Simulation summary

HCOOH* dissociation into HCO* and OH* on Ir(211) with 1.8 preadsorbed CH2CHCH2 per nm², supercell area of 1.09 nm²
functional: RPBE//rev-vdW-DF2
remark: any barrier to entering the layer is left out
apparent activation barrier, referenced to the gas-phase reactant: 0.38 eV

H2O2* → OOH* + H* on Mo(110) precovered with 1.8 CH2CHCHCH2/nm², supercell area of 1.12 nm²
functional: rev-vdW-DF2
remark: this method missed its lab check on clean surfaces' barriers; the layer has a lower arrangement that the search missed; only an estimate, as no saddle converged; a reactant or product has no intact minimum
apparent activation barrier, referenced to the gas-phase reactant: -0.52 eV

cleavage of N2H4* into NH2NH* and H* on the (10-15) face of ruthenium predosed with 2.4 Me-amd per square nanometre, 1.69 nm² cell, Me-amd: N,N'-dimethylacetamidinate
functional: r2SCAN+rVV10//rev-vdW-DF2
remark: the same calculation in rev-vdW-DF2 missed its lab check on clean surfaces' barriers; the barrier may be too high, as the path starts above the reactants' lowest state; any barrier to entering the layer is left out
apparent activation barrier, referenced to the gas-phase reactant: -0.75 eV

reaction Rh(CH2CHCHCH2)(Cp)* → Rh(Cp)* + CH2CHCHCH2* on Rh(111) precovered with 7.6 CO per nm², supercell area of 1.57 nm²
functional: rev-vdW-DF2
remark: this method missed its lab check on clean surfaces' barriers; a lower path may have been missed; DFT didn't follow the whole path
apparent activation barrier, referenced to the gas-phase reactant: -1.39 eV